Calculated properties

Crystal; System; Method; Remark; Net Mo growth per cycle (300 °C) [atoms/nm²]
thermal ALD of molybdenum films on Mo(110) from Mo(C₆H₆)(CO)₃, with NH₃ as the second reactant; doses: 10 Pa for 2 s then 100 Pa for 10 s, with 5 s purges; a mean-field microkinetic model on RPBE//rev-vdW-DF2 (worse than guessing on published processes); "this model missed its lab check; the model has no sink for the precursor's carbon, so any that stays limits growth; self-limited growth, with solid C favoured; the precursor alone deposits more if its residues can form a compound; growth that counts as self-limited may still rise with the dose"; 2.5